First-principles data

Formula; Space group; Case; Theory; Remark; Result
epsilon-ZrH2; -; -; LDA; -; "electronic density of states near the Fermi level (within about 0.2 eV) 0.189 states/eV per atom; mean magnitude of the group velocity on the Fermi surface 4.582 10⁵ m/s"
B2 AuY; Pm-3m, No. 221; -; PBEsol; -; "electronic density of states near the Fermi level (within about 0.2 eV) 0.609 states/eV per atom; mean magnitude of the group velocity on the Fermi surface 6.091 10⁵ m/s; polarization-averaged intraband plasma energy 5.377 eV; direction-averaged ρλ 11.84 10⁻¹⁶ Ω m²"
WSiC2; P-4m2, No. 115; -; AM05; -; "electronic density of states near the Fermi level (within about 0.2 eV) 0.680 states/eV per atom; mean magnitude of the group velocity on the Fermi surface 4.002 10⁵ m/s"
Hf2Si; I4/mcm; on the lattice of Hf2Ge; LDA; -; electronic density of states near the Fermi level (within about 0.2 eV) 0.455 states/eV per atom
B1 YS; -; -; r²SCAN; -; "electronic density of states near the Fermi level (within about 0.2 eV) 0.440 states/eV per atom; mean magnitude of the group velocity on the Fermi surface 9.024 10⁵ m/s; polarization-averaged intraband plasma energy 6.881 eV; direction-averaged ρλ 10.04 10⁻¹⁶ Ω m²"
BaSi; Cmcm, No. 63; -; PBEsol; -; "electronic density of states near the Fermi level (within about 0.2 eV) 0.343 states/eV per atom; Hill shear modulus 19.02 GPa; VRH Young's modulus 48.57 GPa; Poisson's ratio νH in the Hill approximation 0.277; polycrystalline P-wave velocity 3.677 km/s; S-wave velocity of the polycrystalline material 2.043 km/s"
hcp Cd; P63/mmc; +1.5% biaxial strain in the (10-10) plane, other dimensions held; PBE; doubtful; "electronic density of states near the Fermi level (within about 0.2 eV) 0.286 states/eV per atom; energy relative to the unstrained structure 3.768 meV atom⁻¹"
CsCl-type AuLu; -; -; r²SCAN; -; "electronic density of states near the Fermi level (within about 0.2 eV) 0.454 states/eV per atom; mean magnitude of the group velocity on the Fermi surface 7.897 10⁵ m/s"